First-principles data

| Compound | Space group | Functional | Result | experiment |
|---|---|---|---|---|
| chalcopyrite CdSiAs2 | I-42d | SCAN | lattice constant a 5.891 Å; lattice constant c 10.942 Å | a = 5.884, c = 10.882 Å (chalcopyrite, 298 K) |
| MgGa₂S₄ (magnesium gallium sulfide) | C2/c | BLYP | theoretical band gap 1.71 eV | - |